1. orthorhombic Mg2InSbN4 (Pmn2_1), point defect In_Mg: HSE06 transition level above valence band (+1/0) 2.21 eV, transition level below conduction band (+1/0) 0.03 eV
2. monoclinic PrHo3S6 (P2_1/m), point defect Mg_Ho, 2e site (0.16, 0.25, 0.59): r2SCAN with HSE06 band edges (remark: further charges may be stable; 4f levels left out) transition level above valence band (+1/-1) 0.18 eV, transition level below conduction band (+1/-1) 1.61 eV
3. periclase (magnesium oxide), Li_Mg–Na_Mg: PBE0 transition level above valence band (0/-1) 0.97 eV, transition level above valence band (-1/-2) 1.41 eV
4. orthorhombic RbCu2VS4 (Ama2), point defect Ba_Rb: HSE06 (remark: further charges may be stable) transition level above valence band (+1/0) 1.18 eV, transition level below conduction band (+1/0) 0.97 eV
5. triclinic RbSbS2 (P-1), point defect F_S, 2i site at (0.33, 0.98, 0.37): r2SCAN+rVV10 with HSE06 band edges transition level above valence band (+1/-1) 1.64 eV, transition level below conduction band (+1/-1) 1.05 eV
6. monoclinic hafnium oxide, In_Hf–F_i: r²SCAN (remark: In_Hf–F_i(0) can rearrange into a lower defect; the host may rearrange around In_Hf–F_i(0); In_Hf–F_i can rearrange into a lower defect) transition level above valence band (0/-2) 1.00 eV
7. orthorhombic Cu3NbSe2S2 (Cmm2), point defect V_S: r2SCAN with HSE06 band edges transition level above valence band (+1/0) 1.00 eV, transition level below conduction band (+1/0) 1.32 eV, transition level above valence band (0/-1) 2.04 eV, transition level below conduction band (0/-1) 0.28 eV
8. low-temperature monoclinic barium bismuthate (P2_1/c), point defect N_O, 4e site (0.19, 0.25, 0.46): r2SCAN with HSE06 band edges (remark: further charges may be stable) transition level above valence band (+1/-1) 0.53 eV, transition level below conduction band (+1/-1) 0.18 eV
9. olivine-type magnesium thioaluminate, point defect V_S, Wyckoff 8d, x = 0.16, y = 0.5, z = 0.24: r2SCAN with HSE06 band edges (remark: further charges may be stable) transition level above valence band (+2/0) 2.37 eV, transition level below conduction band (+2/0) 1.69 eV, transition level above valence band (0/-1) 3.88 eV, transition level below conduction band (0/-1) 0.19 eV
10. AgBiSCl2 (Cmcm), S vacancy: HSE06 (remark: further charges may be stable) transition level above valence band (+2/0) 1.29 eV, transition level below conduction band (+2/0) 0.67 eV, transition level above valence band (0/-2) 1.37 eV, transition level below conduction band (0/-2) 0.59 eV
11. orthorhombic CaP4O11 (Cmce), point defect Li_Ca: DD-RSH-CAM (remark: further charges may be stable) transition level above valence band (0/-1) 3.71 eV, transition level below conduction band (0/-1) 7.12 eV
12. K4SnO4 (P-1), interstitial K: DD-RSH-CAM transition level above valence band (+1/0) 6.27 eV, transition level below conduction band (+1/0) 0.12 eV